crystal	method	energy relative to the starting structure [eV]
Si: silicon with 2 Cu and 1 Si added, structure feed73	DFT-r2SCAN	0.84